Compound, System, Functional, Remark, d_min(Nb-Nb) in the cluster [angstrom], Distance to the nearest surface Te atom [angstrom], Bader net charge on the supported cluster (positive = electron-deficient) [e], Cluster net spin magnetic moment from Hirshfeld analysis [Bohr magnetons], Adhesion energy from a single-point free-cluster reference at the supported geometry (positive if bound) [eV]
Nb_2 cluster on monolayer MoTe2, lowest-energy structure lying parallel to the surface, r²SCAN+rVV10, the flat form isn't level, 2.19, 2.70, 0.66, 0.6, 2.35